Calculated properties

[RPBE] P substituting for Al at the (112)[1-10] symmetric tilt grain boundary in θ-CuAl2, one solute atom per 0.83 nm² (remark: not checked against measurements): segregation energy from a substitutional site in bulk CuAl2 (negative if bound) (most stable site) = -0.25 eV